First-principles data

Calculations on NbPt$_4$SSe$_9$ [#156] with PBEsol+DMFT yield a largest lasting moment of a d shell in the paramagnet of 0.334 μB, a largest instantaneous moment of a d shell of 1.720 μB and a mass enhancement of the quasiparticles of 1.187.
With PBEsol+DMFT, we obtain for manganese fluorotitanate [#225] a largest lasting moment of a d shell in the paramagnet of 4.893 μB and a largest instantaneous moment of a d shell of 4.904 μB.
Calculations on Ca2Rh2Zn [Immm] with PBEsol+DMFT yield a largest lasting moment of a d shell in the paramagnet of 0.062 μB, a largest instantaneous moment of a d shell of 0.974 μB and a mass enhancement of the quasiparticles of 1.093.
With PBEsol+DMFT, we obtain for SbNiF$_6$ [#148] (P = 3 GPa) a largest lasting moment of a d shell in the paramagnet of 1.899 μB and a largest instantaneous moment of a d shell of 1.931 μB.
With PBEsol+DMFT, we obtain for CuC₄N₆ [P4₂/mnm, No. 136] (using the MnC₄N₆ cell parameters) a largest lasting moment of a d shell in the paramagnet of 0.740 μB and a largest instantaneous moment of a d shell of 0.891 μB.
With PBEsol+DMFT, we obtain for KMn$_3$O$_6$ [#12] a largest lasting moment of a d shell in the paramagnet of 2.949 μB and a largest instantaneous moment of a d shell of 3.150 μB.
With PBEsol+DMFT, we obtain for Pd$_2$Se$_3$ [#166] a largest lasting moment of a d shell in the paramagnet of 0.025 μB, a largest instantaneous moment of a d shell of 0.957 μB and a mass enhancement of the quasiparticles of 1.032.
With PBEsol+DMFT, we obtain for NiTaF$_6$ [#225] (with the lattice vectors of PdTaF$_6$) a largest lasting moment of a d shell in the paramagnet of 0.993 μB and a largest instantaneous moment of a d shell of 1.002 μB.
With PBEsol+DMFT, we obtain for MoAlO$_2$ [#166] (P = 4 GPa) a largest lasting moment of a d shell in the paramagnet of 0.061 μB, a largest instantaneous moment of a d shell of 1.616 μB and a mass enhancement of the quasiparticles of 1.122.
Calculations on Mo$_4$Zr [#87] with PBEsol+DMFT yield a largest lasting moment of a d shell in the paramagnet of 0.000 μB, a largest instantaneous moment of a d shell of 1.759 μB and a mass enhancement of the quasiparticles of 1.083.
Calculations on WPd6Au2 [C2/m] with PBEsol+DMFT yield a largest lasting moment of a d shell in the paramagnet of 0.031 μB, a largest instantaneous moment of a d shell of 0.762 μB and a mass enhancement of the quasiparticles of 1.038.
Calculations on MnRhCoSi [#216] (under biaxial strain of -2% in the (001) plane) with PBEsol+DMFT yield a largest lasting moment of a d shell in the paramagnet of 3.541 μB and a largest instantaneous moment of a d shell of 3.699 μB.
Calculations on CuTi$_2$Te$_4$ [#12] with PBEsol+DMFT yield a largest lasting moment of a d shell in the paramagnet of 0.302 μB, a largest instantaneous moment of a d shell of 1.616 μB and a mass enhancement of the quasiparticles of 1.270.
Calculations on WMo$_2$Se$_6$ [#187] (under biaxial strain of -3% in the (0001) plane) with PBEsol+DMFT yield a largest lasting moment of a d shell in the paramagnet of 0.000 μB and a largest instantaneous moment of a d shell of 1.740 μB.
With PBEsol+DMFT, we obtain for Ti$_2$Te$_3$ [#148] (under biaxial strain of -3% in the (10-10) plane) a largest lasting moment of a d shell in the paramagnet of 0.355 μB, a largest instantaneous moment of a d shell of 1.651 μB and a mass enhancement of the quasiparticles of 1.314.
Calculations on MgRuCo$_2$C [#123] (under biaxial strain of -1.5% in the (001) plane) with PBEsol+DMFT yield a largest lasting moment of a d shell in the paramagnet of 0.489 μB, a largest instantaneous moment of a d shell of 1.474 μB and a mass enhancement of the quasiparticles of 1.855.
With PBEsol+DMFT, we obtain for Cu$_2$Co$_2$In$_3$Sn [#25] (with the lattice vectors of Cu$_2$Au$_2$In$_3$Sn) a largest lasting moment of a d shell in the paramagnet of 1.066 μB, a largest instantaneous moment of a d shell of 1.661 μB and a mass enhancement of the quasiparticles of 2.898.
Calculations on rhombohedral perovskite LaCuO$_3$ (+2% strain along the [11-20] axis, no transverse cell relaxation) with PBEsol+DMFT yield a largest lasting moment of a d shell in the paramagnet of 0.112 μB, a largest instantaneous moment of a d shell of 0.939 μB and a mass enhancement of the quasiparticles of 1.327.
With PBEsol+DMFT, we obtain for Fe$_2$Au$_6$Li [#12] a largest lasting moment of a d shell in the paramagnet of 2.729 μB and a largest instantaneous moment of a d shell of 2.842 μB.
With PBEsol+DMFT, we obtain for CuS [P21/c] (on the lattice of AuS) a largest lasting moment of a d shell in the paramagnet of 0.024 μB, a largest instantaneous moment of a d shell of 0.510 μB and a mass enhancement of the quasiparticles of 1.007.
With PBEsol+DMFT, we obtain for Fe$_2$TlTe$_3$ [#63] a largest lasting moment of a d shell in the paramagnet of 2.487 μB and a largest instantaneous moment of a d shell of 2.802 μB.
Calculations on Ni$_5$FeCo$_4$ [#123] with PBEsol+DMFT yield a largest lasting moment of a d shell in the paramagnet of 2.422 μB and a largest instantaneous moment of a d shell of 2.679 μB.
Calculations on RuCoCuAl [P4mm] (+1.5% shear strain between [001] and [110]) with PBEsol+DMFT yield a largest lasting moment of a d shell in the paramagnet of 0.509 μB, a largest instantaneous moment of a d shell of 1.496 μB and a mass enhancement of the quasiparticles of 1.602.
Calculations on Fe$_4$CoGa$_5$ [#123] (under biaxial strain of -1% in the (001) plane) with PBEsol+DMFT yield a largest lasting moment of a d shell in the paramagnet of 0.716 μB, a largest instantaneous moment of a d shell of 1.812 μB and a mass enhancement of the quasiparticles of 1.800.
Calculations on Sc$_6$RuSe$_2$ [#189] with PBEsol+DMFT yield a largest lasting moment of a d shell in the paramagnet of 0.074 μB, a largest instantaneous moment of a d shell of 1.478 μB and a mass enhancement of the quasiparticles of 1.013.
With PBEsol+DMFT, we obtain for TiVCr$_2$N$_4$ [#25] a largest lasting moment of a d shell in the paramagnet of 2.376 μB and a largest instantaneous moment of a d shell of 2.729 μB.
With PBEsol+DMFT, we obtain for VFeIrNi [Pmmm] (-1% biaxial strain in the (001) plane) a largest lasting moment of a d shell in the paramagnet of 0.856 μB, a largest instantaneous moment of a d shell of 1.977 μB and a mass enhancement of the quasiparticles of 1.841.
With PBEsol+DMFT, we obtain for PtNi$_5$ [#189] a largest lasting moment of a d shell in the paramagnet of 0.382 μB, a largest instantaneous moment of a d shell of 1.051 μB and a mass enhancement of the quasiparticles of 2.174.
Calculations on Y$_2$IrNi$_3$ [#166] with PBEsol+DMFT yield a largest lasting moment of a d shell in the paramagnet of 0.098 μB, a largest instantaneous moment of a d shell of 1.034 μB and a mass enhancement of the quasiparticles of 1.327.
With PBEsol+DMFT, we obtain for ScTiNi [#189] a largest lasting moment of a d shell in the paramagnet of 0.184 μB, a largest instantaneous moment of a d shell of 1.685 μB and a mass enhancement of the quasiparticles of 1.173.
Calculations on Pd7Si [Fm-3m] with PBEsol+DMFT yield a largest lasting moment of a d shell in the paramagnet of 0.069 μB, a largest instantaneous moment of a d shell of 0.712 μB and a mass enhancement of the quasiparticles of 1.130.
Calculations on Fe5Co2Pd [I-4m2] (+1% biaxial strain in the (001) plane) with PBEsol+DMFT yield a largest lasting moment of a d shell in the paramagnet of 2.322 μB and a largest instantaneous moment of a d shell of 2.632 μB.